Task: estimate the DFT-r2SCAN result for chromium vanadate-III (temperature: 300).
Answer: fractional four-phonon contribution to the inverse lifetime of heat-carrying phonons at 300 K from Boltzmann transport theory at the r2SCAN level 3.3 % and MFP below which phonons contribute 50% of κ_lat at 300 K (r²SCAN, BTE) 75.2 nm

Task: estimate the DFT-r2SCAN result for CaEuB12O8N8 (C2) (temperature: 300).
Answer: fractional four-phonon contribution to the inverse lifetime of heat-carrying phonons at 300 K from Boltzmann transport theory at the r2SCAN level 14.4 % and MFP below which phonons contribute 50% of κ_lat at 300 K (r²SCAN, BTE) 10.2 nm

Q: What does DFT-r2SCAN give for Gd₃PSe₃ (Pm3̄m) (temperature: 300)?
A: The fractional four-phonon contribution to the inverse lifetime of heat-carrying phonons at 300 K from Boltzmann transport theory at the r2SCAN level is 9.1 % and the MFP below which phonons contribute 50% of κ_lat at 300 K (r²SCAN, BTE) is 46.2 nm.

Task: estimate the DFT-r2SCAN result for MnGe₂O₆ (Pnnm) (temperature: 300, grain: 20).
Answer: fractional four-phonon contribution to the inverse lifetime of heat-carrying phonons at 300 K from Boltzmann transport theory at the r2SCAN level 2.8 % and MFP below which phonons contribute 50% of κ_lat at 300 K (r²SCAN, BTE) 81.1 nm

Task: estimate the DFT-r2SCAN result for magnesium chromite (Fd3̄m) (temperature: 300).
Answer: fractional four-phonon contribution to the inverse lifetime of heat-carrying phonons at 300 K from Boltzmann transport theory at the r2SCAN level 4.6 %, MFP below which phonons contribute 50% of κ_lat at 300 K (r²SCAN, BTE) 225.2 nm and lattice heat conductivity over linear thermal expansivity (λ_lat/α) at 300 K with the r2SCAN functional 11.83 MW/m

Q: What does DFT-r2SCAN give for Pb₃BiNiNb₃O₁₃ (Pc) (temperature: 300)?
A: The fractional four-phonon contribution to the inverse lifetime of heat-carrying phonons at 300 K from Boltzmann transport theory at the r2SCAN level is 17.1 % and the MFP below which phonons contribute 50% of κ_lat at 300 K (r²SCAN, BTE) is 14.0 nm.

Q: What does r2SCAN+rVV10 give for K₃AgAl₄O₈ (P2₁2₁2₁) (temperature: 300)?
A: The fractional four-phonon contribution to the inverse lifetime of heat-carrying phonons at 300 K from Boltzmann transport theory at the r2SCAN level is 17.7 % and the MFP below which phonons contribute 50% of κ_lat at 300 K (r²SCAN, BTE) is 1.3 nm.

Task: estimate the DFT-r2SCAN result for CsRb₃Ir₄Ta₄O₂₄ (Pmm2) (temperature: 300).
Answer: fractional four-phonon contribution to the inverse lifetime of heat-carrying phonons at 300 K from Boltzmann transport theory at the r2SCAN level 14.4 % and MFP below which phonons contribute 50% of κ_lat at 300 K (r²SCAN, BTE) 4.7 nm

Task: estimate the DFT-r2SCAN result for Cr₄Al (R3̄m) (temperature: 300).
Answer: fractional four-phonon contribution to the inverse lifetime of heat-carrying phonons at 300 K from Boltzmann transport theory at the r2SCAN level 5.0 % and MFP below which phonons contribute 50% of κ_lat at 300 K (r²SCAN, BTE) 72.0 nm

Task: estimate the r2SCAN+rVV10 result for MoB₂S₄ (R3m) (temperature: 300).
Answer: fractional four-phonon contribution to the inverse lifetime of heat-carrying phonons at 300 K from Boltzmann transport theory at the r2SCAN level 2.0 % and MFP below which phonons contribute 50% of κ_lat at 300 K (r²SCAN, BTE) 165.2 nm

Q: What does DFT-r2SCAN give for Ge₂IrO₆ (P4₂/mnm) (temperature: 300)?
A: The fractional four-phonon contribution to the inverse lifetime of heat-carrying phonons at 300 K from Boltzmann transport theory at the r2SCAN level is 2.4 %, the MFP below which phonons contribute 50% of κ_lat at 300 K (r²SCAN, BTE) is 81.0 nm and the lattice thermal conductivity enhancement on isotopic purification at 300 K (r2SCAN) is 2.4 %.

Q: What does DFT-r2SCAN give for LuTaP₂ (P6₃/mmc) (temperature: 300)?
A: The fractional four-phonon contribution to the inverse lifetime of heat-carrying phonons at 300 K from Boltzmann transport theory at the r2SCAN level is 37.4 % and the MFP below which phonons contribute 50% of κ_lat at 300 K (r²SCAN, BTE) is 135.1 nm.